According to PBEsol, with the gap widened to HSE06's, marcasite-type RuTe$_{2}$ (carriers: electrons) has an electronic permittivity with the gap widened to HSE06's of 16.4 and a static permittivity with the gap widened to HSE06's of 24.4.

According to r2SCAN+rVV10, the (010) surface of α-Bi2O3 (P21/c) has a surface energy of 0.5 J/m2.

According to r2SCAN+rVV10, In$_{2}$Se$_{3}$ (No. 186) has an energy of formation of -0.7 eV/atom. Measurements on In2Se3 (hexagonal) find a formation enthalpy of -343 kJ/mol.

According to DFT (r2SCAN), Li$_{2}$CaO$_{2}$ (No. 164) (temperature: 300, grain: 20) has a lattice thermal conductivity along c at 300 K by the Boltzmann equation in r2SCAN of 8.34 W/(m K).

At the r2SCAN+rVV10 level, a (103) slab of tetragonal ZnB₂Se₄ (I-42m, #121) shows a surface energy of 0.4 J/m2.

According to DFT (r2SCAN), W$_{2}$IrAl$_{2}$ (No. 139) has a bulk modulus of 225 GPa.

At the r2SCAN+U level, Er3Ni2Sb3O14 (C2) shows an energy of formation of -2.5 eV/atom.

According to DFT (r2SCAN), Co7Pt (Fm-3m) has a volume of 12 Å³/atom.

According to ensemble Monte Carlo (on r2SCAN's valleys corrected by HSE06), γ-InSe (R3m) (bands: hse06, direction: fastest, kelvin: 300, field: 20, length: 50) has a maximum drift velocity of electrons of 1.38 10⁷ cm/s, a field at which electrons reach 90% of their maximum velocity of 11 kV/cm, a field at the electrons' peak velocity of 16 kV/cm, a fall of the electrons' velocity between the field of its maximum and twice that field of 33 %, a drift velocity of electrons at 20 kV/cm of 1.32 10⁷ cm/s and a mean energy of electrons at 20 kV/cm of 0.263 eV.

At the DFT (r2SCAN) level, Ba2NbO4 (P4/mmm) shows a net moment of 0.0 μB/atom.

At the r2SCAN+rVV10 level, Rb$_{2}$CdGeTe$_{4}$ (No. 121) shows a shear modulus of 12 GPa and a Young's modulus of 29 GPa.

According to DFT (r2SCAN), Y$_{3}$RuO$_{6}$ (No. 148) has a free path beyond which half of the heat is carried at 300 K by the Boltzmann equation in r2SCAN of 71.8 nm, a share of the heat-carrying phonons' scattering that is by four-phonon collisions at 300 K by the Boltzmann equation in r2SCAN of 3.2 % and a rise in the lattice thermal conductivity in r2SCAN at 300 K with one isotope of each element of 0.2 %.

At the DFT (r2SCAN) level, the CuAlSi$_{2}$As$_{4}$(100) surface (No. 7) (remark: may be polar) shows a surface energy of 0.8 J/m2.

According to r2SCAN+rVV10, the CaSnTe$_{2}$(110) surface (No. 123) has a surface energy of 0.4 J/m2.

According to hybrid DFT (HSE06), fluorite-type PbO$_{2}$ has a theoretical band gap of 0.0 eV. As measured, PbO2 (β, P42/mnm) has an optical gap of 1.7 eV.

At the PBE0 level, Lu2HfO5 (Cmc21) shows a theoretical band gap of 6.7 eV.

According to DFT (r2SCAN), LaPd (No. 221) has a net moment of 0.0 μB/atom.

At the DFT (r2SCAN) level, La$_{2}$Pd$_{4}$Al$_{5}$ (No. 69) shows a bulk modulus of 104 GPa.

According to DFT (r2SCAN), BeZr$_{6}$Cl$_{12}$ (No. 2) has a theoretical band gap of 1.2 eV.

According to DFT (r2SCAN), Ba$_{6}$SrYb$_{2}$Al$_{6}$O$_{18}$ (No. 58) has a free path beyond which half of the heat is carried at 600 K by the Boltzmann equation in r2SCAN of 4.4 nm and a share of the heat-carrying phonons' scattering that is by four-phonon collisions at 600 K by the Boltzmann equation in r2SCAN of 19.0 %.

According to r2SCAN+rVV10, ZnPdO$_{3}$ (No. 163) has a volume of 11 Å³/atom.

According to Boltzmann equation in the hybrid HSE06, MoO(SO$_{4}$) (No. 11) (temperature: 100) has a mean width of the phonons, as a share of their frequency, at 100 K by the Boltzmann equation in HSE06 of 1.11 % and a share of the lattice thermal conductivity that is tunnelling between modes at 100 K by the Boltzmann equation in HSE06 of 1.44 %.

At the r2SCAN+U level, MgMn(BO$_{3}$)$_{2}$ (No. 148) (temperature: 300) (remark: without scattering by spins) shows a lattice thermal conductivity in its best direction at 300 K by the Boltzmann equation in r2SCAN+U of 26.84 W/(m K), a mean lattice thermal conductivity with one isotope of each element at 300 K by the Boltzmann equation in r2SCAN+U of 23.56 W/(m K), a lattice thermal conductivity along a at 300 K by the Boltzmann equation in r2SCAN+U of 26.84 W/(m K), a lattice thermal conductivity along b at 300 K by the Boltzmann equation in r2SCAN+U of 26.84 W/(m K) and a lattice thermal conductivity along c at 300 K by the Boltzmann equation in r2SCAN+U of 15.27 W/(m K).

At the DFT (r2SCAN) level, Sc$_{6}$Ir$_{2}$O (No. 14) shows a bulk modulus of 96 GPa.

According to the Bethe-Salpeter equation for an X-ray absorption spectrum (on r2SCAN's bands), (S$_{12}$)(CO$_{2}$) (No. 2) has a cross-section at the first peak of the O K edge by the Bethe-Salpeter equation of 6.29 Mb.

At the DFT (r2SCAN) level, KBaInTe$_{2}$ (No. 160) shows an energy of formation of -1.2 eV/atom.

At the AMSET without the carriers' screening of phonons (r2SCAN's bands fitted to HSE06's, with spin-orbit coupling) level, SrCaAuSb (No. 129) (temperature: 300, bands: hse06, carriers: holes, doping: 19) shows a Seebeck coefficient with 10¹⁹ holes per cm³ at 300 K by AMSET of 294 μV/K.

At the DFT (r2SCAN) level, Ca$_{7}$Si$_{16}$O$_{39}$ (No. 148) shows a bulk modulus of 39 GPa.

At the AMSET without the carriers' screening of phonons (r2SCAN's bands fitted to HSE06's, with spin-orbit coupling) level, ordered Mg$_{0.75}$Cd$_{0.25}$Sb$_{2}$ (No. 21) (temperature: 600, bands: hse06, carriers: holes, doping: 19) shows a rate at which polar phonons scatter holes in the pure crystal at 600 K of 61.4 per ps and a Seebeck coefficient with 10¹⁹ holes per cm³ at 600 K by AMSET of 448 μV/K.

At the DFT (r2SCAN) level, NiIrSi (No. 62) shows a net moment of 0.0 μB/atom.

At the phonons alone in r2SCAN, at 300 K level, CaNi$_{2}$Si$_{2}$ (No. 139) (spin-orbit: if heavy) shows a phonon-limited resistivity at 300 K of 13.15 μΩ cm and a mean free path of electrons at 300 K in r2SCAN, with any correction for spin-orbit coupling of 7.9 nm.

According to r2SCAN+rVV10, HgGaAlSiAs4 (Pc) has a volume of 23 Å³/atom.